DFT results

- As (R-3m, rhombohedral): DFT-r2SCAN crystallographic density Dx 4.37 g/cm^3, energy relative to competing phases -3 meV/atom, cohesion energy 2.87 eV per atom [experiment: As (trigonal, R-3m): density 5.7 g/cm³ (native mineral)]
- ordered HgSe0.8S0.2 (R3m, rhombohedral): r2SCAN+rVV10 crystallographic density Dx 7.93 g/cm^3, energy relative to competing phases 32 meV/atom, cohesion energy 1.98 eV per atom, DOS at the Fermi level 0.01 per eV per atom
- PtMgF6 (Fm-3m, cubic): DFT-r2SCAN crystallographic density Dx 4.65 g/cm^3, energy relative to competing phases 47 meV/atom, cohesion energy 3.96 eV per atom
- CuGeO3 (R-3, rhombohedral): r2SCAN+U crystallographic density Dx 3.58 g/cm^3, energy relative to competing phases 42 meV/atom [experiment: CuGeO3 (Pmma): density 5.11 g/cm³]
- SrC4O4 (I4/mcm, tetragonal): DFT-r2SCAN crystallographic density Dx 2.97 g/cm^3, energy relative to competing phases 332 meV/atom, cohesion energy 6.11 eV per atom
- MoTiS3 (P21/m, monoclinic): DFT-r2SCAN crystallographic density Dx 4.70 g/cm^3, energy relative to competing phases 30 meV/atom, cohesion energy 5.07 eV per atom, DOS at the Fermi level 0.35 per eV per atom
- VTe4 (P4/mcc, tetragonal): r2SCAN+rVV10 crystallographic density Dx 6.32 g/cm^3, energy relative to competing phases 88 meV/atom, cohesion energy 3.20 eV per atom
- AlZn2CuTe4 (I-42m, tetragonal): DFT-r2SCAN crystallographic density Dx 5.43 g/cm^3, energy relative to competing phases 0 meV/atom, cohesion energy 2.93 eV per atom
- GaGdCl (P-3m1, trigonal): r2SCAN+rVV10 crystallographic density Dx 5.96 g/cm^3, energy relative to competing phases 1 meV/atom, cohesion energy 4.49 eV per atom
- Ba(ClO4)2 (Fddd): DFT-r2SCAN crystallographic density Dx 3.64 g/cm^3, energy relative to competing phases 81 meV/atom, cohesion energy 3.23 eV per atom [experiment: Ba(ClO4)2 (hexagonal): density 3.681 g/cm³ (298 K)]
- Cd2CaS3 (Imm2, orthorhombic): r2SCAN+rVV10 crystallographic density Dx 3.73 g/cm^3, energy relative to competing phases 136 meV/atom, cohesion energy 3.57 eV per atom
- ScCo2Sn2 (Pmmn): DFT-r2SCAN crystallographic density Dx 7.55 g/cm^3, energy relative to competing phases 65 meV/atom, cohesion energy 4.23 eV per atom, DOS at the Fermi level 0.54 per eV per atom
- MgGeAs2 (I-42d): DFT-r2SCAN crystallographic density Dx 4.15 g/cm^3, energy relative to competing phases 8 meV/atom, cohesion energy 3.19 eV per atom
- Cr2Si (I4/mcm, tetragonal), no spin: DFT-r2SCAN crystallographic density Dx 6.22 g/cm^3, cohesion energy 3.83 eV per atom, DOS at the Fermi level 1.019 per eV per atom
- CrMnLi2O4 (C2/m, monoclinic): DFT-r2SCAN crystallographic density Dx 4.29 g/cm^3, energy relative to competing phases 31 meV/atom, cohesion energy 4.94 eV per atom
- Ca3Ag4Ga4 (Immm), no spin: DFT-r2SCAN crystallographic density Dx 5.85 g/cm^3, cohesion energy 3.01 eV per atom, DOS at the Fermi level 0.442 per eV per atom